Calculated properties

ωB97X-D3(BJ) predicts that gaseous Al(nBu)Cl2⁺ (doublet, cation of: butyldichloroaluminium) has a zero-point energy of 3.379 eV.